Formula  Space group  Method  Remark  Largest lasting moment of a d shell in the paramagnet [μB]  Largest instantaneous moment of a d shell [μB]  Mass enhancement of the quasiparticles
CoNbRuTi  F-43m  PBEsol+DMFT  not the ground state  0.896  1.746  2.259